TaAs (001)/ferroelectric orthorhombic HfO2 (100) contact by r2SCAN+rVV10 with HSE06 band edges (remark: this method failed a lab check: a barrier's change between two metals on one substrate) -> ΦBn 1.73 eV, ΦBp 4.31 eV
Bi2Sn3Se6 in R-3m, electrons by HSE06 with spin–orbit coupling -> maximum PF/τ at 300 K 2.5 ×10¹⁰ W/(m K² s), maximum PF/τ at 600 K 12 ×10¹⁰ W/(m K² s), maximum PF/τ at 900 K 24 ×10¹⁰ W/(m K² s)
NZP-type BaZr4(PO4)6, electrons by r2SCAN with spin–orbit coupling (remark: The electrons are so heavy that they may hop rather than move in bands, which the calculation assumes) -> Seebeck coefficient S at T = 300 K and doping concentration 1e+20 cm⁻³ -318 μV K⁻¹, Seebeck coefficient S at T = 300 K and doping concentration 1e+21 cm⁻³ -123 μV K⁻¹
AuSc4N3 in P63/mmc, 197Au Mössbauer spectrum by r²SCAN -> Mössbauer quadrupole splitting of gold -2.32 mm/s, principal EFG component Vzz at the Au site -21.9 ×10²¹ V/m², quadrupole asymmetry parameter for gold 0.00
Mn2FeGaO6 in P1 by r2SCAN+U -> √⟨u_a²⟩ of Mn at 298 K 0.059 Å, root-mean-square displacement of manganese atoms along b at 298 K 0.063 Å, Mn c-axis RMS displacement at 298 K 0.060 Å, √⟨u_a²⟩ of Fe at 298 K 0.064 Å, root-mean-square displacement of iron atoms along b at 298 K 0.069 Å, Fe c-axis RMS displacement at 298 K 0.066 Å
ordered Mg0.2Hg0.8S in I-4m2, holes by HSE06 with spin–orbit coupling -> Seebeck coefficient S at T = 300 K and doping concentration 1e+18 cm⁻³ 561 μV K⁻¹, Seebeck coefficient S at T = 300 K and doping concentration 1e+19 cm⁻³ 364 μV K⁻¹, Seebeck coefficient S at T = 300 K and doping concentration 1e+20 cm⁻³ 179 μV K⁻¹, Seebeck coefficient S at T = 300 K and doping concentration 1e+21 cm⁻³ 45 μV K⁻¹
Fe3ZnC in R-3m by r2SCAN with spin–orbit coupling -> Fe orbital moment for magnetization along the c axis 0.055 μ_B, Zn orbital moment for magnetization along the c axis -0.002 μ_B, m_orb(Fe) for M ∥ a 0.043 μ_B, m_orb(Zn) for M ∥ a 0.001 μ_B
Ga2S3 in R-3m by r2SCAN with spin–orbit coupling (remark: The undoped crystal's own electrons and holes change the coefficient by 10 μV/K or more up to 10¹⁹ per cm³ at 600 K and up to 10²⁰ at 900 K, and the second set's often at heavier doping and lower temperature too. Those values, of which some even have their sign reversed, hang on the gap, and on giving electrons and holes the same relaxation time. r2SCAN usually makes a gap too narrow. HSE06 gives these bands a gap of 1.01 eV) -> thermoelectric power of the undoped crystal parallel to the c axis at 300 K 56 μV K⁻¹